Simulation summary

InS, sheet by GGA-PBE => ionization potential (IP) 6.34 eV
ZnSnO2 (P4mm, #99), at 2 GPa by HSE03+SOC => calculated minimum vertical band gap 2.163 eV
Al2NP (P-4m2, #115), +1.6% biaxial strain in the (110) plane by PET-OMAD-S (machine-learned potential) (remark: without LO-TO splitting) => maximum zone-center phonon frequency (no LO-TO splitting) 542 cm-1
HfMnZn (Ama2) by PET-OMat-S (machine-learned potential) => frequency of the lowest Γ-point optical mode (negative values denote imaginary frequencies) 60.06 cm-1
MoMnB4 (Pmmm, #47) by r2SCAN meta-GGA => magnetization M 0.00 μ_B/atom
Al4P2AsSb (Cm, #8) by DFT-LDA => V/N 22.5 Å^3/atom
NaMnCu2F7 (C2/c, #15) by PBE+U => maximum local spin moment 4.650 μ_B
GeSi3 (P2/m, #10) by HSE06@PBE => calculated minimum vertical band gap 1.220 eV